Computed values

compound & symmetry & method & result \\
\hline
BaMg$_{6}$Ga$_{2}$ & No. 123 & r2SCAN & Ga quadrupolar coupling constant C$_{Q}$ (absolute value) 17.3 MHz; maximum gallium nuclear quadrupole resonance (NQR) frequency 8.66 MHz \\
La2Pt4CuSb3 & P-4m2 & r2SCAN & plasma frequency 3.50 eV; Fermi velocity v$_{F}$ (rms) 5.16 ×10⁵ m/s; figure of merit ρ$_{0λ}$ 22.1 ×10⁻¹⁶ Ω m²; lowest plasma frequency ω$_{p}$ 2.14 eV; largest principal plasma frequency 4.00 eV; ρ$_{0λ}$ along the best axis 17.1 ×10⁻¹⁶ Ω m² \\
Rb$_{4}$Cd$_{3}$Br$_{10}$ & No. 139 & r²SCAN+rVV10 & atomic volume 34 Å^3/atom \\
LaHfCu$_{10}$ & No. 47 & r2SCAN & bandwidth of hyperbolic dispersion 0.00 eV; interband ε$_{2}$ averaged over 800–2500 nm 43 \\
Ba$_{2}$TiVS$_{6}$ & No. 164 & r2SCAN & E$_{f}$ -1.8 eV per atom \\
PaHSe$_{2}$ & No. 160 & HSE06 & calculated lowest direct bandgap 2.35 eV; calculated E$_{g}$^SOC 1.86 eV; calculated smallest same-k valence-to-conduction gap with SOC 2.10 eV \\
Ca$_{2}$Au$_{5}$Zn$_{4}$ & No. 71 & r2SCAN & ε″ (interband, 3 eV) 5.3; ε″ (interband, 5 eV) 5.1 \\
Zr$_{3}$Pt$_{4}$Zn$_{2}$ & No. 12 & r2SCAN & reflectivity (450 nm) 43 %; reflectivity (550 nm) 48 %; reflectivity (633 nm) 52 %; reflectivity (650 nm) 53 % \\